We ran OFR2 on Cr3Si-type V3Ge and found that its electronic density of states near the Fermi level (within about 0.4 eV) is 1.239 states/eV per atom.
We ran HSE06 hybrid DFT on a slab model of the (110) surface of MnFe2Ge (about 8 Å thick, with Ru for the outermost Fe) (remark: doubtful) and found that its E_vac − E_F is 4.58 eV.
We ran r2SCAN+D4 on a (11-20)-oriented rhombohedral CdHgZn3Te5 surface [#160] (8.8 Å film) and found that its electron affinity χ is 3.67 eV.
We ran DFT (PBEsol) on trigonal RhPt4Pd7 [#164] and found that its electronic density of states near the Fermi level (within about 0.4 eV) is 1.643 states/eV per atom.